{"compound": "Mg₂LaPd₂ intermetallic", "space_group": "No. 139", "system": "(100) surface, 6.2 Å slab", "method": "optB88-vdW", "remark": "doubtful: it includes the strain energy of another functional's geometry", "surface energy per unit area [J/m2]": 1.08}
{"compound": "V₃Au₂ intermetallic", "space_group": "No. 139", "system": "(110) surface, 6.5 Å slab", "method": "DFT-HSE06", "mean density of states in a window of roughly ±0.2 eV centred on E_F [states/eV per atom]": 0.428}
{"compound": "terbium aluminum silicide (TbAl₂Si₂)", "space_group": "No. 164", "method": "r²SCAN+SOC", "mean density of states in a window of roughly ±0.2 eV centred on E_F [states/eV per atom]": 1.133, "largest local magnetic moment (spin contribution) [Bohr magnetons]": 5.703, "magnitude of the largest atomic orbital magnetic moment [Bohr magnetons]": 0.449}
{"compound": "Sc₃Pt₂Ga₃ intermetallic", "system": "(101̄0) slab, thickness ≈ 12 Å, indices referred to the ordered cell, Ir substituted for the outermost Pt", "method": "BEEF-vdW", "calculated VBM–CBM gap [eV]": 0.00}
{"compound": "zirconium lead oxide (ZrPbO₄)", "space_group": "No. 88", "method": "MACE-MPA-0 (machine-learned potential)", "isotropic shear modulus μ (Hill approximation) [GPa]": 41.72, "Hill Young's modulus E_H [GPa]": 114.2, "elastic constant C11 [GPa]": 271.6, "elastic constant C12 [GPa]": 85.13, "elastic constant C13 [GPa]": 87.41, "elastic constant C33 [GPa]": 235.7}
{"compound": "Zr₃NO", "space_group": "No. 148", "method": "DFT-r2SCAN", "cell length a [Å]": 5.641, "c [Å]": 15.70, "crystal density [g/cm³]": 6.993, "mean nearest-neighbour distance [Å]": 2.251, "minimum interatomic distance [Å]": 2.243}
{"compound": "MgH₄O₂At₂", "space_group": "No. 12", "system": "neutral O vacancy, 36-atom supercell, elemental reference states", "method": "r²SCAN+rVV10", "remark": "doubtful: it includes the strain energy of another functional's geometry", "formation enthalpy [eV]": 3.76}
{"compound": "BaIr4Si4", "space_group": "I4/m", "system": "(001) surface, 6.1 Å film", "method": "r²SCAN+SOC", "remark": "doubtful: it includes the strain energy of another functional's geometry", "surface energy per unit area [J/m2]": 1.62}
{"compound": "Co₃Ag intermetallic", "space_group": "No. 59", "method": "DFT-PBEsol", "polycrystalline P-wave velocity [km s⁻¹]": 5.180, "transverse acoustic velocity v_T in polycrystalline form [km s⁻¹]": 2.522, "Debye temperature from elastic constants [K]": 367.9}
{"compound": "Mo2Si3C5", "space_group": "Imm2", "method": "OFR2", "remark": "doubtful: it includes the strain energy of another functional's geometry", "ΔE_f [eV/atom]": 0.27}
{"compound": "SrPdAuAsBi", "space_group": "No. 129", "method": "r²SCAN+SOC", "calculated VBM–CBM gap [eV]": 0.00}
{"compound": "Mg₇CoGe₆O₂₁", "space_group": "No. 1", "system": "long dopant–dopant distance", "method": "DFT-PBEsol", "total spin moment per cell [Bohr magnetons]": 2, "largest local magnetic moment (spin contribution) [Bohr magnetons]": 0.738}
{"compound": "calcium hafnium lead oxide (Ca₂HfPbO₆)", "space_group": "No. 14", "system": "(010) surface, 5.8 Å slab", "method": "DFT-PBEsol", "electron affinity (EA) [eV]": 3.96}
{"compound": "NbNi₂Sn intermetallic", "space_group": "No. 225", "system": "(110) surface, 13.0 Å slab", "method": "DFT (LDA)", "remark": "doubtful: it includes the strain energy of another functional's geometry", "surface energy per unit area [J/m2]": 1.65}
{"compound": "zinc-blende CdSe", "space_group": "F-43m", "system": "Bi substituting for Cd, 1 in 16", "measured": "undoped CdSe (zincblende, F-43m): band gap = 1.7 eV (300 K)", "method": "SCAN+rVV10", "calculated largest energy gap near the Fermi level [eV]": 1.120, "calculated ε(lowest unoccupied) − ε(highest occupied) [eV]": 0.000}
{"compound": "barium gold oxide (BaAu₂O₂)", "space_group": "No. 70", "system": "Ba-site Sr, on 1 of 6 sublattice sites", "method": "DFT-r2SCAN", "calculated largest energy gap near the Fermi level [eV]": 1.962, "calculated ε(lowest unoccupied) − ε(highest occupied) [eV]": 1.962}
{"compound": "Ba₂SrCa intermetallic", "space_group": "No. 216", "method": "DFT-HSE06", "mean density of states in a window of roughly ±0.4 eV centred on E_F [states/eV per atom]": 1.213}
{"compound": "niobium cobalt phosphide (NbCoP)", "space_group": "No. 157", "system": "neutral Co vacancy, 27-atom supercell, elemental reference states", "method": "MACE-MPA-0 (machine-learned potential)", "formation enthalpy [eV]": 1.32}
{"compound": "iron titanium oxide (FeTi₂O₅)", "space_group": "No. 2", "method": "PBEsol+DMFT", "maximum dynamically screened moment of a d shell in the paramagnetic state [Bohr magnetons]": 3.834, "largest instantaneous d-shell magnetic moment [Bohr magnetons]": 3.866}
{"compound": "gold tin antimonide (AuSnSb)", "space_group": "No. 146", "method": "DFT-r2SCAN", "calculated VBM–CBM gap [eV]": 0.00}
{"compound": "VCrFe10Pd4", "space_group": "Cmmm", "method": "vdW-DF2", "remark": "doubtful", "mean density of states in a window of roughly ±0.4 eV centred on E_F [states/eV per atom]": 1.084, "spin polarization around the Fermi energy [%]": -36.89, "largest local magnetic moment (spin contribution) [Bohr magnetons]": 2.190}
{"compound": "RhPCl2", "space_group": "P3m1", "system": "sheet, 2 layers", "method": "HLE17", "remark": "doubtful", "E_vac − E_VBM [eV]": 8.95}
{"compound": "Ba2TaN3", "space_group": "C2/c", "method": "OFR2", "remark": "doubtful: it includes the strain energy of another functional's geometry", "ΔE_f [eV/atom]": -1.31}
{"compound": "Sc₅GeS₅(010) slab", "space_group": "No. 12", "system": "7.8 Å slab", "method": "HISS", "remark": "doubtful: it includes the strain energy of another functional's geometry", "surface energy per unit area [J/m2]": 0.64}
{"compound": "zirconium vanadium silicide (Zr₂VSi₂)", "space_group": "No. 127", "method": "DFT-r2SCAN", "ΔE_f [eV/atom]": -0.81}
{"compound": "NaAg₅As₂S₈", "space_group": "No. 6", "method": "M08-HX", "remark": "doubtful", "k (589 nm)": 0.000}
{"compound": "Co₃Ni₂ intermetallic", "space_group": "No. 166", "method": "EAM (force field)", "atomic volume [Å^3/atom]": 11.1}
{"compound": "Mg2Pd3Sb", "system": "(11-20) film, about 9 Å thick (on the ordered crystal's own axes), with Cd for the outermost Mg", "method": "DFT-PBEsol", "mean density of states in a window of roughly ±0.2 eV centred on E_F [states/eV per atom]": 0.366}
{"compound": "zirconium sulfide (ZrS₂)", "system": "2D form", "method": "DFT-HSE06", "E_vac − E_VBM [eV]": 7.11}
{"compound": "TaRuNi₄ intermetallic", "space_group": "No. 216", "system": "Ru-site Co, on 1 of 4 sublattice sites", "method": "PBEsol+DMFT", "maximum dynamically screened moment of a d shell in the paramagnetic state [Bohr magnetons]": 1.390, "largest instantaneous d-shell magnetic moment [Bohr magnetons]": 1.768}
{"compound": "Sc₂Zn intermetallic", "space_group": "No. 139", "method": "DFT-PBEsol", "mean density of states in a window of roughly ±0.2 eV centred on E_F [states/eV per atom]": 1.418, "average electron speed at the Fermi level [10⁵ m/s]": 1.840, "isotropic shear modulus μ (Hill approximation) [GPa]": 41.71, "Hill Young's modulus E_H [GPa]": 104.3, "elastic constant C11 [GPa]": 108.8, "elastic constant C12 [GPa]": 44.86}
{"compound": "AgBiSBr₂", "space_group": "No. 63", "system": "neutral Ag vacancy, 30 atoms per supercell", "method": "HSE06+D3(BJ)", "remark": "doubtful", "total spin moment per cell [Bohr magnetons]": 1}